Calculations on rhombohedral NbWAl10 (R-3, No. 148) (ε_[0001] = +2%, uniaxial) with rSCAN yield a D(E) averaged from about 0.4 eV below to about 0.4 eV above EF of 0.211 states/eV per atom.